{"formula": "LaIrAs", "sg": "I4₁md, No. 109", "case": "r²SCAN geometry", "xc": "PBEsol + Boltzmann transport with a constant relaxation time", "remark": "the same calculation in r2SCAN missed its lab check on Hall coefficients for a constant mean free path; a component's sign depends on the scattering that is assumed", "ordinary RH (B ∥ a, B → 0, 295 K) [×10⁻¹⁰ m³/C]": 2.46, "ordinary Hall coefficient R0 in the low-field limit (T = 295 K, H ∥ c, negative for electrons) [×10⁻¹⁰ m³/C]": -0.982, "ordinary Hall coefficient R0 in the weak-field limit at 295 K, averaged over directions (negative for electron-like carriers) [×10⁻¹⁰ m³/C]": 1.31}
{"formula": "theta-TaN", "case": "r²SCAN geometry", "xc": "r2SCAN + Boltzmann transport with a constant mean free path", "remark": "this method missed its lab check; its Fermi surface is small, so slight doping could change this greatly", "ordinary RH (B ∥ a, B → 0, 295 K) [×10⁻¹⁰ m³/C]": 130, "ordinary Hall coefficient R0 in the low-field limit (T = 295 K, H ∥ c, negative for electrons) [×10⁻¹⁰ m³/C]": 110, "ordinary Hall coefficient R0 in the weak-field limit at 295 K, averaged over directions (negative for electron-like carriers) [×10⁻¹⁰ m³/C]": 123}
{"formula": "Re3N", "sg": "P-6m2", "case": "r2SCAN structure", "xc": "PBEsol + Boltzmann transport with a constant relaxation time", "remark": "the same calculation in r2SCAN missed its lab check on Hall coefficients for a constant mean free path", "ordinary RH (B ∥ a, B → 0, 295 K) [×10⁻¹⁰ m³/C]": 0.017, "ordinary Hall coefficient R0 in the low-field limit (T = 295 K, H ∥ c, negative for electrons) [×10⁻¹⁰ m³/C]": -1.77, "ordinary Hall coefficient R0 in the weak-field limit at 295 K, averaged over directions (negative for electron-like carriers) [×10⁻¹⁰ m³/C]": -0.579}
{"formula": "A15 Ta₃Sb", "case": "r²SCAN geometry", "xc": "HSE06 + Boltzmann transport with a constant relaxation time", "remark": "the same calculation in r2SCAN missed its lab check on Hall coefficients for a constant mean free path", "weak-field ordinary Hall coefficient at 295 K [×10⁻¹⁰ m³/C]": -1.74}
{"formula": "YPtGe", "sg": "Pnma, No. 62", "case": "structure optimized with r2SCAN, axes chosen so that c > a > b", "xc": "r2SCAN+SOC + Boltzmann transport with a constant mean free path", "remark": "the same calculation in r2SCAN missed its lab check; a component's sign depends on the scattering that is assumed; so anisotropic that a polycrystal's value can lie far from the mean", "ordinary RH (B ∥ a, B → 0, 295 K) [×10⁻¹⁰ m³/C]": 4.11, "ordinary low-field Hall coefficient RH for B ∥ b at 295 K (negative for electrons) [×10⁻¹⁰ m³/C]": 0.191, "ordinary Hall coefficient R0 in the low-field limit (T = 295 K, H ∥ c, negative for electrons) [×10⁻¹⁰ m³/C]": 2.96, "ordinary Hall coefficient R0 in the weak-field limit at 295 K, averaged over directions (negative for electron-like carriers) [×10⁻¹⁰ m³/C]": 2.42}
{"formula": "LaZnGa", "sg": "P6₃/mmc, No. 194", "case": "r²SCAN geometry", "xc": "PBEsol + Boltzmann transport with a constant relaxation time", "remark": "the same calculation in r2SCAN missed its lab check on Hall coefficients for a constant mean free path; the mean Hall coefficient's sign depends on the scattering that is assumed", "ordinary RH (B ∥ a, B → 0, 295 K) [×10⁻¹⁰ m³/C]": 4.31, "ordinary Hall coefficient R0 in the low-field limit (T = 295 K, H ∥ c, negative for electrons) [×10⁻¹⁰ m³/C]": 10.5, "ordinary Hall coefficient R0 in the weak-field limit at 295 K, averaged over directions (negative for electron-like carriers) [×10⁻¹⁰ m³/C]": 6.38}
{"formula": "LiPd₂Sn", "sg": "Fm-3m, No. 225", "case": "r²SCAN geometry", "xc": "LAK + Boltzmann transport with a constant mean free path", "remark": "the same calculation in r2SCAN missed its lab check; the lattice has imaginary phonons at 295 K in one or more functionals", "weak-field ordinary Hall coefficient at 295 K [×10⁻¹⁰ m³/C]": 0.075}
{"formula": "Nb₃Al₂C", "sg": "P4₁32, No. 213", "case": "r²SCAN geometry", "xc": "r2SCAN+SOC + Boltzmann transport with a constant relaxation time", "remark": "the same calculation in r2SCAN missed its lab check on Hall coefficients for a constant mean free path", "weak-field ordinary Hall coefficient at 295 K [×10⁻¹⁰ m³/C]": -7.94}
{"formula": "Au₂Be", "sg": "I4/mmm, No. 139", "case": "r²SCAN geometry", "xc": "LAK + Boltzmann transport with a constant relaxation time", "remark": "the same calculation in r2SCAN missed its lab check on Hall coefficients for a constant mean free path; the mean Hall coefficient's sign depends on the scattering that is assumed", "ordinary RH (B ∥ a, B → 0, 295 K) [×10⁻¹⁰ m³/C]": -0.550, "ordinary Hall coefficient R0 in the low-field limit (T = 295 K, H ∥ c, negative for electrons) [×10⁻¹⁰ m³/C]": -0.015, "ordinary Hall coefficient R0 in the weak-field limit at 295 K, averaged over directions (negative for electron-like carriers) [×10⁻¹⁰ m³/C]": -0.372}
{"formula": "L12 Al₃Li", "xc": "PBEsol + Boltzmann transport with electron-phonon scattering", "remark": "the same calculation in r2SCAN missed its lab check on Hall coefficients for a constant mean free path", "weak-field ordinary Hall coefficient at 295 K [×10⁻¹⁰ m³/C]": 0.212, "295 K carrier Hall mobility (phonon scattering only) [cm² V⁻¹ s⁻¹]": 4.5}
{"formula": "Ni2AuSn4", "sg": "R-3m", "case": "r2SCAN structure", "xc": "HSE06 + Boltzmann transport with a constant relaxation time", "remark": "the same calculation in r2SCAN missed its lab check on Hall coefficients for a constant mean free path; the mean Hall coefficient's sign depends on the scattering that is assumed; so anisotropic that a polycrystal's value can lie far from the mean", "ordinary RH (B ∥ a, B → 0, 295 K) [×10⁻¹⁰ m³/C]": 0.930, "ordinary Hall coefficient R0 in the low-field limit (T = 295 K, H ∥ c, negative for electrons) [×10⁻¹⁰ m³/C]": 1.01, "ordinary Hall coefficient R0 in the weak-field limit at 295 K, averaged over directions (negative for electron-like carriers) [×10⁻¹⁰ m³/C]": 0.958}
{"formula": "YNiAl₄", "sg": "Cmcm, No. 63", "case": "r2SCAN cell and atomic positions, with b > c > a", "xc": "LAK + Boltzmann transport with a constant mean free path", "remark": "the same calculation in r2SCAN missed its lab check; so anisotropic that a polycrystal's value can lie far from the mean", "ordinary RH (B ∥ a, B → 0, 295 K) [×10⁻¹⁰ m³/C]": 1.77, "ordinary low-field Hall coefficient RH for B ∥ b at 295 K (negative for electrons) [×10⁻¹⁰ m³/C]": 0.983, "ordinary Hall coefficient R0 in the low-field limit (T = 295 K, H ∥ c, negative for electrons) [×10⁻¹⁰ m³/C]": 1.77, "ordinary Hall coefficient R0 in the weak-field limit at 295 K, averaged over directions (negative for electron-like carriers) [×10⁻¹⁰ m³/C]": 1.51}